With PBEsol, we obtain for the neutral Cu interstitial in trigonal MnLaSbO$_6$ (No. 149) (cell size N$_{atoms}$ = 27) a cell spin magnetic moment of 8 Bohr magnetons and a maximum atom-resolved spin moment of 2.316 Bohr magnetons.
With rVV10, we obtain for substitutional Zn on the Ti site in 1T-titanium disulfide (sublattice concentration 1/9) a density of electronic states g(E) within roughly 0.4 eV on either side of the Fermi level of 0.341 states/eV per atom.
Calculations on Si substituting for Ge (9-fold site) in Zr5Ge3 (Fmmm) (1 in 12) with HSE06 yield a density of electronic states g(E) within roughly 0.4 eV on either side of the Fermi level of 0.678 states/eV per atom.
With HSE06, we obtain for a thin film exposing the (001) face of FeF$_2$ (iron(II) fluoride) (t ≈ 10 Å, outermost F atoms replaced with H) a maximum atom-resolved spin moment of 3.678 Bohr magnetons.
With r²SCAN+rVV10, we obtain for substitutional Se on the O site (site 1 of 2) in orthorhombic Mn$_3$B$_2$O$_6$ (No. 58) (sublattice concentration 1/24) (remark: not the ground state) a calculated largest gap near E$_F$ of 1.718 eV and a calculated energy gap between occupied and unoccupied states of 1.718 eV.
Calculations on tetragonal In$_2$AsSb(110) surface (No. 122) (film thickness 6.7 Å) with PBEsol yield a surface energy γ of 0.5 J/m².
With HSE06, we obtain for monoclinic Ga$_3$AlRu$_2$ (No. 5) (remark: doubtful: two programs disagree under PBEsol) an enthalpy of mixing ΔH$_{mix}$ from the Fddd end members RuAl$_2$ and RuGa$_2$ of -5.062 meV per atom.
Calculations on the (10-11) surface of Y3Se2 (R-3c) (5.7 Å film) with r2SCAN yield a surface energy γ of 0.8 J/m².
Calculations on substitutional Ag on the Sn site in ilmenite zinc metastannate (sublattice concentration 1/8) with r2SCAN yield a cell length a of 5.294 Å, a cell parameter along the c axis of 14.06 Å, an average nearest-neighbor distance at the 6-coordinate dopant site of 2.113 Å and a ΔV/V (per-atom volumes) of -0.240 %.
Calculations on the (010) surface plane of orthorhombic Sc$_2$S$_3$ (scandium(III) sulfide) (No. 70) (film thickness 10.3 Å) with r2SCAN yield an ionization energy of 5.8 eV.
Calculations on orthorhombic VTiZr$_3$N$_5$(010) surface (No. 44) (film thickness 8.9 Å) with r2SCAN (remark: not the ground state) yield a magnetic moment per atom of 0.3 Bohr magnetons per atom.
Calculations on Si substituting for Al in BaZn3Al4 (P4/mmm) (1 in 16) with r²SCAN+rVV10+SOC (remark: doubtful) yield a substitutional energy of 0.3 eV.
With PBEsol, we obtain for triclinic Zn$_3$RhCa$_3$ (No. 2) a cell length a of 4.120 Å, a unit-cell parameter b of 5.735 Å and a cell parameter along the c axis of 14.61 Å.
Calculations on tetragonal Cu$_5$Ag (No. 123) with PBEsol yield a density of electronic states g(E) within roughly 0.4 eV on either side of the Fermi level of 0.294 states/eV per atom.
Calculations on tetragonal Sn$_2$Pb$_3$S$_4$Se (No. 107) with r2SCAN yield a calculated bandgap energy of 0.0 eV.
With r2SCAN, we obtain for a neutral missing Pd atom in rhombohedral SnPd$_6$Ba$_2$P (No. 166) (cell size N$_{atoms}$ = 30) an average displacement of first-nearest-neighbor atoms away from the defect site of 0.010 Å and a largest host-atom relaxation distance of 0.229 Å.